DFT results

Compound & Symmetry & Case & Theory & n-type Seebeck coefficient S at 10¹⁸ cm⁻³ and 300 K (DOS-proportional scattering) [uV/K] & S (p = 10¹⁸ cm⁻³, T = 300 K, τ⁻¹ ∝ DOS) [uV/K] \\
\hline
monoclinic O₄PbZr & P2/c & temperature: 300, bands: hse06, doping: 18 & Boltzmann transport with scattering in proportion to the density of states (r²SCAN's bands fitted to HSE06's, with spin-orbit coupling) & -375 & 654 \\